DFT results

## monoclinic InAg4Mg (C2/m)
r²SCAN, with independent particles results
film extinction coefficient at 193 nm: 1.24
film refractive index at 193 nm: 0.94
layer thickness d (OD = 3, λ = 193 nm): 91 nm